Within r²SCAN, Hf4O5H6 (space group #11) is found to have a bulk modulus of 202 GPa.